compound; case; functional; WF [eV]
MgHfZrAg; film, in (110) orientation,, ca. 9 Å thick, outermost silver exchanged for lithium; DFT (LDA); 3.89